Computed values

Crystal & Symmetry & Case & observed & Method & Remark & Result \\
\hline
α-WO3 & No. 129 & - & WO3 (P21/c): refractive index = 2.5 (single crystal, 298 K, mean of principal indices, modified Chaulnes method) & HLE17 & - & strong-absorption onset (α = 10 μm⁻¹) 1.900 eV; power reflection coefficient at 589 nm 27.31 %; index of refraction at 589 nm 2.945; index of refraction at 193 nm 1.466; extinction coefficient at 193 nm 0.766 \\
orthorhombic BaGeO3 & No. 19 & - & - & WC & doubtful: it includes the strain energy of another functional's geometry & formation enthalpy -2.30 eV/atom \\
orthorhombic ScTeSe & No. 63 & - & - & MACE-MPA-0 (machine-learned potential) & - & formation enthalpy -1.26 eV/atom \\
Pd6Zn2B & - & (111) thin film, about 9 Å thick, orientation given in the ordered crystal's axes, with rhodium in place of the outermost palladium & - & HSE06 hybrid DFT & - & DOS within ~0.2 eV of EF 0.508 states/eV per atom \\
monoclinic TaS5 & No. 11 & - & - & DFT-LDA & - & DOS within ~0.4 eV of EF 0.280 states/eV per atom \\
monoclinic Cs2Po5 & No. 12 & (001) slab, 5.3-Å-thick slab & - & GGA-PBEsol & - & surface formation energy 0.20 J m⁻² \\
monoclinic BaPdAsO5 & No. 15 & - & - & r2SCAN meta-GGA & - & a-axis length 7.555 Å; b lattice parameter 9.644 Å; unit cell dimension c 6.962 Å \\
monoclinic YScMn2CSi2 & No. 8 & (010) slab, 3.7-Å-thick slab & - & r2SCAN+rVV10 & - & electron work function 3.74 eV \\
Cs2PbSn2Te4 & C2/m & - & - & GGA-PBEsol & doubtful & electron band mass 0.26 m_e \\
tetragonal CsAuBr3 perovskite & I4/mmm & - & - & GGA-PBEsol & - & volume 33.0 Å^3/atom \\
chalcopyrite ZnSnAs2 & I-42d & Ta substituting for Sn, 1 in 8 & - & GGA-PBEsol & - & total spin magnetic moment of the cell 0.926 μ_B; maximum atom-resolved spin moment 0.438 μ_B \\
VNi2Ge & - & (010) film, about 8 Å thick (on the ordered crystal's own axes), with Pt for the outermost Ni & - & SOGGA & - & calculated energy band gap 0.00 eV \\
tetragonal NbPd8 & No. 139 & (100) slab, 16.5-Å-thick slab & - & r2SCAN+D3(BJ)-ATM & - & DOS within ~0.2 eV of EF 0.833 states/eV per atom \\
Li2PbGeSe4 & I-42m & (100) surface, 3.4 Å film & - & optPBE-vdW & doubtful: it includes the strain energy of another functional's geometry & surface formation energy 0.41 J m⁻² \\
monoclinic Hf3ZrN4 & No. 15 & - & - & GGA-PBEsol & - & formation enthalpy -1.98 eV/atom \\
Al3In5O12 & Imm2 & - & - & GGA-PBEsol & doubtful: the cell and its end members may not have kept one structure & formation energy referenced to the P63/mmc phases of Al2O3 and In2O3 126.1 meV per atom \\